Simulation summary

Q: What does DFT-r2SCAN give for strontium yttrium palladium selenide (SrYPdSe$_3$) (space group Cmcm)?
A: The nearest neighbours (Pd–Se) is 2.51 Å, the nearest neighbours (Y–Se) is 2.89 Å and the nearest neighbours (Sr–Se) is 3.13 Å.

Task: estimate the DFT-r2SCAN result for CsHf$_2$As$_3$O$_{12}$ (space group R$\bar{3}$c).
Answer: bulk modulus 94 GPa

Task: estimate the r2SCAN+rVV10 result for RbScSiSe4 (space group P21/m).
Answer: mean Bader basin volume (Rb) 28.6 Å³, mean Bader basin volume (Sc) 11.5 Å³, mean Bader basin volume (Si) 7.5 Å³ and mean Bader basin volume (Se) 35.6 Å³

Q: What does DFT-r2SCAN give for MnInTiS3 (space group Cmcm)?
A: The bulk modulus is 37 GPa.